| Formula | Space group | Case | Method | Result |
|---|---|---|---|---|
| orthorhombic FeS2 | - | (001)-plane biaxial strain: +2%, cell clamped out of plane | PET-OMAD-S (machine-learned potential) | lowest optical phonon frequency at Γ (imaginary shown as negative) 195.8 cm-1 |
| InN6Sc4Y | Cm | - | GGA-PBEsol | lowest optical phonon frequency at Γ (imaginary shown as negative) 120.0 cm-1 |
| ordered AlP0.25As0.75 | P-4m2 | - | r²SCAN | lowest optical phonon frequency at Γ (imaginary shown as negative) 90.06 cm-1 |
| ordered Hf0.5Zr0.5O2 | Cmmm | - | GGA-PBEsol | lowest optical phonon frequency at Γ (imaginary shown as negative) 109.8 cm-1; average high-frequency dielectric constant 4.934; n_∞ (orientational average) 2.221 |